Calculated properties

Compound; System; Method; Remark; Result
a-SiO2, surface OH number density = 4.1 per nm²; etch step (*O)2SiF(OH) + HF(g) + HF(g) → (*O)SiF2(OH) + *OH + HF(g) (HF breaking the Si-O back bond, with a second HF as the proton's relay), at a site where one Si atom starts bonded to F at 1.59, O at 1.59, O at 1.61, O at 1.63 Å, 1.45 nm² cell; ωB97M-V//r2SCAN+rVV10 with a CCSD(T) cluster correction; "not checked against measurements; one patch of a glass that a learned potential made; one site of one small amorphous model; the reference surface relaxed to a lower form; the surface is metastable, as it has a lower form"; "co-adsorption energy of both molecules before reaction (negative if bound) -1.06 eV; reaction energy (from the separated reactants to the separated products) -0.27 eV; reaction energy (from the separated reactants to the adsorbed products, before desorption) -0.91 eV"
Si(100)-(2×1), with one H on each dimer atom; "etch step (*Si)2(*SiH)SiF + HF(g) + H2O(g) → (*Si)(*SiH)SiF2 + *SiH + H2O(g) (HF breaking the Si-Si back bond, with H2O as the proton's relay; biaxially strained by -2%), 1.14 nm² cell"; RPBE//r2SCAN+rVV10; not checked against measurements; "co-adsorption energy of both molecules before reaction (negative if bound) -0.23 eV; reaction energy (from the separated reactants to the separated products) -0.28 eV; reaction energy (from the separated reactants to the adsorbed products, before desorption) -0.10 eV; desorption energy of the gaseous product -0.18 eV"
amorphous Si3N4 with NH2 and NH surface densities of 4.3 and 4.3 nm⁻²; etch step (*N)3Si(NH2) + HF(g) + H2O(g) → (*N)2SiF(NH2) + *NH + H2O(g) (HF breaking the Si-N back bond, with H2O as the proton's relay), at the Si that starts bonded to N at 1.73, N at 1.73, N at 1.79 and N at 1.79 Å, whose 1.79 Å bond breaks, 1.16 nm² cell; RPBE//r2SCAN+rVV10; "not checked against measurements; one patch of a glass that a learned potential made; one site of one small amorphous model; the surface is metastable, as it has a lower form"; "co-adsorption energy of both molecules before reaction (negative if bound) -1.02 eV; reaction energy (from the separated reactants to the separated products, at the best site found) -1.66 eV"